DFT results

At the HSE06 level, the (001) surface of GdVO3 (Pnma) (5.3 Å film) (remark: not the ground state; doubtful) shows an electron affinity of 2.2 eV.

According to r²SCAN+D4, the LuSeO3F(010) surface (P2_1/m) (t_film = 3.4 Å) has an electron affinity of 2.3 eV.

According to LDA, the CdHgS2(11-20) surface (R3m) (t_film = 6.2 Å) has an electron affinity of 4.2 eV.

At the HSE06+D3 level, a sheet of CaMgP2Se6 (R3) (1 monolayer) shows an electron affinity of 3.7 eV.

At the r²SCAN level, the BeTlCl3(110) surface (C2/m) (t_film = 13.5 Å) shows an electron affinity of 2.4 eV.

At the r²SCAN level, a sheet of RhBr3 (C2/m) (2 layers) shows an electron affinity of 4.7 eV.

At the GGA-PBEsol level, the (010) surface of Bi3PS3 (P21/m) (8.1 Å film) shows an electron affinity of 4.3 eV.

At the HISS+SOC level, the (010) surface of Rb4Au2O (C2/m) (4.3 Å film) shows an electron affinity of 0.9 eV.

At the GGA-PBEsol level, the Mg2Cd3SSe4(11-20) surface (R3m) (t_film = 4.2 Å) shows an electron affinity of 3.7 eV.

According to r²SCAN+rVV10, a neutral Al vacancy in a sheet of CoAlCl6 (32-atom cell) (remark: doubtful: the run may have ended in a false, metastable or unconverged electronic or spin state) has an electron affinity of 7.3 eV.

According to r²SCAN+SOC, a sheet of WReS4 has an electron affinity of 5.7 eV.

According to GGA-PBEsol, the BiIn2GaS6(010) surface (P2_1/m) (t_film = 5.7 Å) has an electron affinity of 4.4 eV.

According to GGA-PBEsol, the Rb5Cl4I(100) surface (C2/m) (t_film = 13.6 Å) has an electron affinity of 1.1 eV.

According to r²SCAN, a sheet of LaOAt has an electron affinity of 2.7 eV.

At the GGA-PBEsol level, a neutral Pt-on-Se antisite (next to 2 Pt and 1 Te) in a sheet of PtTeSe4 (36-atom cell) (remark: doubtful) shows an electron affinity of 4.6 eV.

According to HISS, neutral Si on the Bi site in a sheet of SiBiTe3 (periodic cell with 30 atoms) has an electron affinity of 5.2 eV.